1. orthorhombic N5Nb4Ti [No. 38]: GGA-PBEsol electron-phonon resistivity at 300 K 26.7 μΩ·cm
2. orthorhombic In2O8SnTe [No. 65]: GGA-PBEsol (remark: doubtful) mean electronic dielectric constant ε_∞ 4.866, orientationally averaged refractive index in the long-wavelength limit 2.206
3. cubic F6TiZn [No. 225]: GGA-PBEsol calculated smallest direct gap 4.423 eV
4. tetragonal Al2GaP3 [No. 119], +2.4% [001] uniaxial strain: SOGGA strain-induced change in total energy 3.121 meV per atom, uniaxial normal stress (compression negative) 2.158 GPa
5. 10H-SiC [P3m1], +1% biaxial strain in the (10-10) plane, other dimensions held: MEAM (force field) strain-induced change in total energy 3.552 meV per atom, mean in-plane stress σ_∥ (positive = tensile) 5.382 GPa
6. MgLa2ZrO6 [R-3]: SOGGA lowest ω_opt(Γ) (< 0 if imaginary) -57.60 1/cm, mean electronic dielectric constant ε_∞ 4.875, orientationally averaged refractive index in the long-wavelength limit 2.208, optical birefringence (extraordinary minus ordinary) -0.123
7. In4P2NSb [P3m1]: HSE DOS near E_F (about ±0.2 eV) 0.091 states/eV per atom
8. Ag2GaBSe4 [I-4]: r²SCAN crystallographic density D_x 5.785 g/cc, mean nearest-neighbour distance 2.267 angstrom, cell parameter a 5.883 angstrom, lattice parameter c 10.15 angstrom, Ga-site bond length averaged over the 4 nearest neighbours 2.430 angstrom
9. tetragonal Ag2CuPt [No. 99]: GGA-PBEsol E_f -0.02 eV/atom
10. MgHgS2 [I-42d]: PET-OMat-S (machine-learned potential) stiffness matrix element C44 25.98 GPa, ν_VRH 0.347, v_L (polycrystal) 3.981 km s⁻¹, transverse wave speed c_T in a polycrystalline solid 1.927 km s⁻¹, elastic Debye temperature θ_D 220.8 K
11. orthorhombic GeO4Si [No. 17], (2,2) superlattice: GGA-PBEsol V/N 15.5 Å³/atom
12. cubic NbO [No. 221], at 10 GPa: GGA-PBEsol λ 0.448, conduction-electron mean free path at 300 K 9.967 nm
13. In3BP4 [R3m]: PET-MAD-S 1.6 (machine-learned potential) stiffness matrix element C44 31.65 GPa, ν_VRH 0.327, Vickers hardness (empirical model) 4.504 GPa, v_L (polycrystal) 5.085 km s⁻¹, transverse wave speed c_T in a polycrystalline solid 2.578 km s⁻¹, elastic Debye temperature θ_D 306.3 K
14. hexagonal Cu2Sc3Zn3 [No. 189]: PET-OMAD-S (machine-learned potential) lowest ω_opt(Γ) (< 0 if imaginary) 91.43 1/cm
15. orthorhombic Mo2Ti [No. 65], same cell size and shape as TiNb2: PET-OMat-S (machine-learned potential) lowest ω_opt(Γ) (< 0 if imaginary) 105.8 1/cm
16. hexagonal CuSnY [No. 186], same cell size and shape as ZrCuSn: WC DOS near E_F (about ±0.2 eV) 0.213 states/eV per atom
17. BaMn2Sn2 [I4/mmm]: HSE lowest ω_opt(Γ) (< 0 if imaginary) 36.62 1/cm
18. tetragonal AlAuNi2 [No. 123]: HSE lowest ω_opt(Γ) (< 0 if imaginary) 124.7 1/cm
19. trigonal Al5InP6 [No. 156]: HSE V/N 21.3 Å³/atom
20. tetragonal AlLa2NY [No. 123]: DFT-LDA transverse wave speed c_T in a polycrystalline solid 2.949 km s⁻¹, elastic Debye temperature θ_D 340.1 K
21. trigonal HfS6TiZr [No. 149]: rVV10 lowest ω_opt(Γ) (< 0 if imaginary) 54.22 1/cm
22. tetragonal AgPdY2 [No. 123]: r²SCAN+SOC DOS near E_F (about ±0.2 eV) 0.721 states/eV per atom
23. cubic Ir7Mn [No. 225]: GGA-PBEsol (remark: not the ground state) magnetization M 0.26 μB/atom
24. orthorhombic C2CoSc [No. 38]: PBEsol+DMFT largest local d moment surviving at long times in the paramagnet 0.131 μ_B, instantaneous d-shell moment (maximum over sites) 1.418 μ_B, mass enhancement factor 1.262